Simulation summary

| Crystal | Space group | System | Method | Remark | Result |
|---|---|---|---|---|---|
| Co(CO)3(NO)* → Co(CO)2(NO)* + CO* step on Si-terminated CoSi2(111) already holding 5.4 CH3* per nm² | - | surface cell area 1.12 nm² | rev-vdW-DF2 | this method missed its lab check on clean surfaces' barriers; the surface itself rearranges | activation energy (Ea) relative to the adsorbed reactant state 0.75 eV |
| gaseous SiH(NHtBu) | - | name: (tert-butylamido)hydridosilicon | G0W0@ωB97X-D3(BJ)//ωB97X-D3(BJ) | - | binding energy of occupied level 7 counted down from the HOMO, degenerate levels counted once 15.1 eV; binding energy of occupied level 8 counted down from the HOMO, degenerate levels counted once 15.5 eV; binding energy of occupied level 9 counted down from the HOMO, degenerate levels counted once 16.3 eV; binding energy of occupied level 10 counted down from the HOMO, degenerate levels counted once 17.1 eV; binding energy of occupied level 11 counted down from the HOMO, degenerate levels counted once 18.9 eV |
| a-GaZnO (Ga:Zn = 1:2) | - | O atom (bonded to 4 Zn; 3.33 Å from the defect) at an O vacancy (charge 0; the missing O was bonded to 1 Ga and 3 Zn; nearest metals Ga at 1.4 Å, Zn at 1.6 Å, Zn at 2.2 Å, Zn at 2.3 Å and Zn at 3.2 Å) | LAK on r2SCAN geometries | such values missed their lab check; a learned potential made the glass; the sign means little, as η is near 1 | ¹⁷O C_Q -1.77 MHz |
| amorphous In-Zn oxide (In:Zn = 1:3) | - | Zn atom (bonded to 4 O; 3.03 Å from the defect) at an O vacancy (charge +2; the missing O was bonded to 4 Zn; nearest metals Zn at 1.5 Å, Zn at 1.9 Å, Zn at 2.8 Å, Zn at 2.9 Å and Zn at 3.0 Å) | r²SCAN | such values missed their lab check; a learned potential made the glass; includes a lasting rearrangement of the glass | ⁶⁷Zn quadrupole coupling C_Q (eQV_zz/h) 25.5 MHz; asymmetry parameter η of the electric field gradient tensor 0.23 |
| polar o-HfO2 co-doped on the cation sublattice with Si (6.25%) and Ti (6.25%) | - | cell and ions relaxed to zero stress, single Hf28Si2Ti2O64 SQS cell | PBEsol | not checked against measurements; the polar phase is strongly distorted | calculated band gap (counting any defect levels) 3.0 eV |
| OH-terminated amorphous SiO2 (4.1 OH nm⁻²) | - | reaction O-H* + SiH3Cl → O-SiH3* + HCl (first ligand exchange), 1.45 nm² supercell | transition-state theory on HSE06-D3(BJ)//r2SCAN+rVV10 with a CCSD(T) cluster correction | r2SCAN+rVV10 missed its lab check on barriers; one patch of a glass that a learned potential made | base-10 logarithm of the forward reaction rate constant (s⁻¹) from the adsorbed complex at 300 °C 0.7; base-10 logarithm of the forward reaction rate constant (s⁻¹) from the adsorbed complex at 400 °C 2.2 |
| amorphous In-Ga-Zn oxide (In:Ga:Zn = 2:3:1) | - | O atom (bonded to 1 In and 2 Ga; 3.11 Å from the defect) at an O vacancy (charge 0; the missing O was bonded to 2 In and 2 Ga; nearest metals Ga at 1.7 Å, In at 1.9 Å, Ga at 2.6 Å, In at 2.7 Å and Ga at 3.6 Å) | HSE06 on r2SCAN geometries | such values missed their lab check; a learned potential made the glass | ¹⁷O C_Q 6.34 MHz |
| SnF4(001) | - | reaction Sn(C2H5)2* + 2 F* → Sn vacancy + SnF2(C2H5)2(g) at a top Sn atom (originally bonded to 6 F), 1.65 nm² surface cell | ωB97M-V//r2SCAN+rVV10 | not checked against measurements; a state may be metastable | energy required for desorption of the etch product 3.46 eV |
| amorphous oxide with a metal composition of In:Ga:Zn = 1:1:2 | - | hydroxyl's O at interstitial H (charge +1) | r2SCAN with half a core hole | such values missed their lab check; a learned potential made the glass; some sites include a lasting rearrangement of the glass | O K-edge XAS centroid (528–548 eV, 1 eV broadening, calibrated to the measured ZnO peak), averaged over the 9 sites bonded to 1 In and 2 Zn 540.10 eV; center of gravity of the O K-edge absorption from 528 to 548 eV (mean of the 3 sites coordinated to 3 Zn, 1 eV broadening, energy scale calibrated to the measured ZnO peak) 540.28 eV; O K-edge onset shift relative to the same atom without the defect, averaged over 34 sites 2.11 eV; minimum signed shift among 34 sites of the O K-edge NEXAFS onset from that of the same atom in the defect-free cell 1.43 eV; maximum signed shift among 34 sites of the O K-edge NEXAFS onset from that of the same atom in the defect-free cell 2.61 eV; 1σ scatter of the energy shift of the O K-edge XAS onset over 34 sites 0.30 eV |
| N2 adsorbed on Mo(321) with a precoverage of 12.6 NH nm⁻² | - | surface cell area 1.11 nm² | rev-vdW-DF2 | - | net charge of the adsorbed species by Bader analysis -0.40 e; Δφ on adsorption 0.30 eV; wavenumber of the stiffest harmonic adsorbate mode 2021 1/cm |
| W(001)/orthorhombic Hf0.5Zr0.5O2/W(001) stack with 6.0 extra O atoms per nm² | - | added Si atom (bonded to 4 O at 1.60 to 1.70 Å; 3.5 Å into the orthorhombic Hf0.5Zr0.5O2 from the electrode's outer plane that the polarization points towards) at Si on Zr's site (3.5 Å into the orthorhombic Hf0.5Zr0.5O2 from the electrode's outer plane that the polarization points towards) in a stack | r²SCAN | one small model of the interface; the stack has a lower, rebuilt form; atoms move off their sites | ground-state Bader charge of Si 3.30 e; number of extra electrons on the core-ionised atom in bands within approximately 1 eV of the Fermi level 0.06 |
| second TS of H3PO4-promoted hydrolytic Si–N bond scission in aqueous Si(NH2)3-NHSi(CH3)3 (a molecular model of SiCN) | - | 3 further explicit waters, etchant at 1 mol/L, associative path; at this point: 2 H transfers | B3LYP-D4/C-PCM | - | magnitude of the imaginary frequency ν‡ 846 1/cm |
| chlorine-passivated Si0.5Ge0.5(100)-2×1 surface with a single Cl bonded to every dimer atom | - | etch step (*Ge)2SiCl2 + H(g) → (*Ge)SiHCl2 + *Ge• (H• breaking the Si-Ge back bond, from the Si side; once the site has reacted with 1 Cl2), before its 2.43 Å bond breaks, one Si at the site has bonded neighbors Cl at 2.03, 2.09 Å and Ge at 2.37, 2.43 Å, simulation cell area 1.22 nm² | HSE06-D3(BJ)//r2SCAN+rVV10 | includes the strain of a crowded layer; its k-points omit Γ, so the gap may be too wide; one random arrangement of the alloy; the saddle may be that of another motion | calculated transition-state bandgap of the thin slab with surface states 1.88 eV |
| amorphous In-Ga oxide (In:Ga = 2:1) | - | O atom (bonded to 3 In; 3.27 Å from the defect) at an O vacancy (charge +2; the missing O was bonded to 3 In and 1 Ga; nearest metals In at 2.4 Å, Ga at 2.5 Å, In at 2.5 Å, In at 2.6 Å and Ga at 3.3 Å) | HSE06 on r2SCAN geometries | such values missed their lab check; a learned potential made the glass; includes a lasting rearrangement of the glass | ¹⁷O C_Q 4.09 MHz |
| Si-I | - | tellurium-selenium pair (Te_Si–Se_Si), charge +1, spin 1/2, about C3v symmetry, nucleus: Si with 3 Si at 2.33 to 2.34 Å and 1 Se at 2.41 Å, with the most spin, mean of 3 alike | HSE06 | probably depends on the cell's size; sensitive to the k-mesh | site spin magnetisation (Voronoi-cell integration) 0.098 electrons; l = 0 projected spin population in the atom's PAW sphere 0.003 electrons; PAW-sphere p spin population of the atom 0.033 electrons |
| reduced-density amorphous InGaZnO4 (ρ = 5.24 g cm⁻³) | - | In atom (with a share of the trapped electrons; neighbours O at 2.07, 2.22, 2.50 and 2.51 Å; nearest metal Zn at 2.54 Å; 1.91 Å from the defect) at an O vacancy with one H 2.5 Å away (charge -1; as H on metal; the missing O was bonded to 1 In and 2 Zn; the metals nearest to the vacant site are Zn at 1.2 Å, In at 1.9 Å, Zn at 2.8 Å, Ga at 3.1 Å and Ga at 3.4 Å) | r2SCAN ΔSCF | not checked against measurements; a learned potential made the glass; metals trap two of the electrons, and in HSE06 such forms are almost never as stable as charge +1; without the cell's charged background, about 0.2 eV higher per unit of positive charge | indium 3d core-level binding energy minus its mean value in the film without defects -0.33 eV |
| a shorted capacitor of wurtzite AlN (0001) between TiC(110) electrodes | - | 8 cation planes thick, rock-salt TiC strained to fit the film, single domain | TASK on r2SCAN+rVV10 geometries | not checked against measurements; an electrode reconstructed; an interface reacted | out-of-plane electric field Ez inside the film (negative if antiparallel to P) -2.7 MV/cm |
| individual Ni adatom on Al(111) at +1.5% (tensile) in-plane biaxial strain | - | - | r2SCAN+rVV10 | this method missed its lab check on metal adatoms | adsorption energy relative to the free atom (negative = bound) -3.947 eV |
| substitutional Hf on the Mo site in amorphous MoN | - | average over sites | r²SCAN | not checked against measurements; a learned potential made the glass; some hops don't start from their lowest state; sites were chosen for an easy hop of the host's atom | barrier to jump into a neighbouring Mo vacancy 0.69 eV |
| amorphous oxide with a metal composition of In:Ga:Zn = 3:2:1 | - | hydroxyl's O at interstitial H (charge +1) | LAK with a full core hole on r2SCAN geometries | such values missed their lab check; a learned potential made the glass; some sites include a lasting rearrangement of the glass | mean O K-edge leading-edge position at 0.25 Mb for the 8 sites with 2 In and 1 Ga in the first coordination shell (1 eV broadening, calibrated to the experimental ZnO peak position) 533.69 eV; mean O K-edge leading-edge position at 0.25 Mb for the 4 sites with 2 In and 1 Zn in the first coordination shell (1 eV broadening, calibrated to the experimental ZnO peak position) 533.24 eV; mean O K-edge leading-edge position at 0.25 Mb for the 5 sites with 1 In and 1 Ga in the first coordination shell (1 eV broadening, calibrated to the experimental ZnO peak position) 533.63 eV; spectral center of mass of the oxygen K-edge XAS within 528–548 eV, after 1 eV broadening and alignment to the measured ZnO peak, mean over 32 sites 539.38 eV; O K-edge absorption centroid (528–548 eV, 1 eV broadening, calibrated to the measured ZnO peak, minimum over 32 sites) 538.90 eV; centre of gravity of the oxygen K-edge X-ray absorption from 528 to 548 eV, with 1 eV broadening and the energy scale set by the measured ZnO peak, largest of 32 site values 540.01 eV |
| gas-phase insertion SiH(N(CH3)2)3 + GeH2 → CH3N(CH3)Si(GeH3)(N(CH3)2)N(CH3)CH3 | - | - | transition-state theory with Eckart tunneling on ωB97M-V//ωB97X-D3(BJ) | this method missed its lab check on rates; overstated, as the saddle lies below the reactants; may be far slower at low pressure | log10 of the fraction of collisions leading to reaction at 100 °C (high-pressure limit) -1.1; log10 of the fraction of collisions leading to reaction at 200 °C (high-pressure limit) -2.0; log10 of the fraction of collisions leading to reaction at 300 °C (high-pressure limit) -2.6; log10 of the fraction of collisions leading to reaction at 400 °C (high-pressure limit) -2.9 |
| HfF4(-111) | - | ligand transfer F* + AlCl(CH3)2 → Cl* + AlF(CH3)2, which hands Cl to a top Hf atom (originally bonded to 6 F), 1.78 nm² surface cell | rev-vdW-DF2//r2SCAN+rVV10 | not checked against measurements | E_ads before reaction (negative = bound) -1.37 eV; ΔE (separated reactants → separated products) -0.01 eV; final-state energy before desorption, relative to the separated reactants -1.29 eV; reaction energy of the product desorption step 1.27 eV |
| surface-fluorinated β-Ga2O3(010), 11.6 F nm⁻² | - | ligand transfer F* + SnCl4 → Cl* + SnFCl3, which hands Cl to a top Ga atom (originally bonded to 3 F and 2 O), 1.37 nm² surface cell | HSE06-D3(BJ)//r2SCAN+rVV10 | r2SCAN+rVV10 missed its lab check on barriers; a higher saddle may lie on the way; a lower path may exist; a more strongly bound state lies off this path; the barrier may be largely the molecule's release from another site; the surface is metastable, as it has a lower form | effective activation energy Ea,eff (largest uphill climb from any state to a later one, desorption included) 1.37 eV |
| zinc-blende GaAs | F-43m | Sn on Ga's site next to a vacancy of Ga, charge -1, spin 1/2, about C1 symmetry, nucleus: As with 3 Ga at 2.42 to 2.45 Å, 3.66 Å from the atom with the most spin | HSE06 | probably depends on the cell's size; sensitive to the k-mesh; the isotropic part lacks core polarization; in a test radical the isotropic part was over 25% off the all-electron value | ⁷⁵As isotropic hfcc 84.8 MHz; b(⁷⁵As) (anisotropic hf term, A∥ = a + 2b) 14.4 MHz |
| monoclinic ZrO2 | P21/c | vanadium (V, which isn't a vacancy) on Zr's site, net spin 2 μB at charge -1 and 3 μB at charge -2 | r²SCAN | from an extrapolated curve; such barriers missed their lab check, and real ones can be far lower | height of the crossing point above the initial-state minimum in the configuration coordinate diagram, electron capture at q = -1 0.09 eV; electron capture barrier from Marcus theory (initial charge state -1) 0.08 eV |
| amorphous In-Ga-Zn oxide (In:Ga:Zn = 5:1:6) | - | In atom (neighbours O at 2.05, 2.05 and 2.14 Å; nearest metal Zn at 3.34 Å; 1.96 Å from the defect) with the most spin in its sphere at an O vacancy with one H 2.7 Å away (charge 0; as H on metal; the missing O was bonded to 2 In and 2 Zn; the metals nearest to the vacant site are In at 2.0 Å, Zn at 2.0 Å, In at 2.2 Å, Zn at 2.7 Å and Ga at 3.6 Å) | HSE06 on r2SCAN geometries | not checked against measurements; a learned potential made the glass; this method's Ga and In couplings were 30 to 70% too small in two measured radicals; the isotropic part lacks core polarization; this form is never the stable one in HSE06 | a_iso(¹¹⁵In) 4842 MHz; principal hyperfine parameter Aii of ¹¹⁵In (smallest in magnitude) 4720 MHz; principal value of A(¹¹⁵In) with the second-largest magnitude 4723 MHz; largest-magnitude eigenvalue of the In-115 hyperfine matrix 5084 MHz |
| hydroxylated rutile SnO2(110), with 4.7 terminal OH and 4.7 bridging OH per nm² | - | C atom (in CH4GaO; bonded to 3 H and Ga) of the adsorbed product of the step O-GaMe2* + H2O → O-GaMe(OH)* + CH4 (earlier: GaMe3 binds at O-H and loses Me as CH4), coverage 0.78 per nm² | r2SCAN+rVV10 | the product may have lower forms | length of the C–H bond 1.09 Å; length of the C–Ga bond 1.94 Å; height above the topmost non-hydrogen atom of the adsorbate-free surface 2.3 Å |
| a-GaZnO (Ga:Zn = 2:1) | - | nearest metal to an H on metal at an O vacancy holding two H (charge +2) | r2SCAN ΔSCF | not checked against measurements; a learned potential made the glass; without the cell's charged background, about 0.2 eV higher per unit of positive charge; most sites include a lasting rearrangement of the glass | Ga 2p binding energy minus its mean value in the defect-free film (averaged over 7 Ga sites) 0.27 eV; lower end of the range of Ga 2p binding-energy shifts ΔEb at 7 Ga sites (zero at the Ga mean of the film without defects) -0.08 eV; Ga 2p core-level shift (CLS) from the mean Ga 2p BE of the defect-free film, maximum across the 7 sites that are Ga 0.73 eV; average Ga 2p binding energy of the 4 sites bonded to 3 O and 1 H minus the average for Ga in the defect-free film 0.18 eV; average Ga 2p binding energy of the 3 sites bonded to 4 O and 1 H minus the average for Ga in the defect-free film 0.40 eV |
| HfO2 in the polar orthorhombic Pca2₁ phase with Y on 12.5% of the cation sublattice, layered by filling adjacent cation planes ⊥ b in turn, and charge-compensating vacancies on 3.12% of O sites | - | unstrained Hf28Y4O62 supercell | LDA | - | lattice parameter a 5.179 Å; b-axis lattice constant 5.026 Å; c-axis lattice parameter 5.042 Å |
| Ge-O bond rupture in the SiGe-oxide model cluster Ge(OH)F2-OSiH3 by the F⁻ anion in aqueous media | - | 1 M etchant, 3 more waters treated explicitly, associative channel | PBE0-D3(BJ)/SMD//B3LYP-D4 | this method missed its lab check | G(reactant complex) − G(separated reactants) at 25 °C 15.0 kJ/mol; Gibbs free energy change at 25 °C from the separated reactants to transition state 1 (Ge-O bond-forming step) 17.1 kJ/mol; free-energy difference at 25 °C (first intermediate, an adduct, minus separated reactants) -9.2 kJ/mol; ΔG of the second intermediate vs. separated reactants (adduct, 25 °C) -27.2 kJ/mol; relative Gibbs energy of TS3 at 25 °C (Ge-F bond formation and H transfer, separated reactants = 0) 12.0 kJ/mol; ΔG(INT3, adduct) vs. separated reactants at 25 °C 4.2 kJ/mol |
| IrCl3(a) → IrCl2(a) + Cl(a) on the Ir(111) surface with a preadsorbed zinc density of 15.5 atoms/nm² | - | surface cell area 1.03 nm² | optB88-vdW//rev-vdW-DF2 | the same calculation in rev-vdW-DF2 missed its lab check on clean surfaces' barriers | apparent activation barrier, referenced to the gas-phase reactant -3.65 eV; transition-state energy relative to that on the clean surface, both referenced to the gas phase 0.56 eV |
| CaO | Fm-3m | in shear on (111) along [11-2], other stresses relaxed | r²SCAN | - | volume strain εV under 1.4% applied shear strain 0.0 %; volume strain εV under 3.5% applied shear strain 0.1 %; volume strain εV under 7% applied shear strain 0.5 %; volume strain εV under 10.5% applied shear strain 1.1 %; volume strain εV under 14% applied shear strain 2.0 %; volume strain εV under 17.5% applied shear strain 3.1 % |